trigonal PdAg$_{2}$F$_{6}$ (P$\bar{3}$1m) by evGW0@r²SCAN -> theoretical E$_{g}$ 2.66 eV
GaAlNP (P3m1), +4.5% uniaxial strain along [0001], other dimensions held by r²SCAN -> theoretical E$_{g}$ 0.00 eV
rhombohedral ordered TiPtGe$_{0.5}$Sn$_{0.5}$ (R3m) by HSE06 -> theoretical E$_{g}$ 1.38 eV
trigonal ordered Cd$_{0.25}$Hg$_{0.25}$Zn$_{0.5}$Se (P3m1), shear strain of +2.25% between the [11$\bar{2}$0] and [1$\bar{1}$00] directions by DD-PBE0 -> theoretical E$_{g}$ 0.91 eV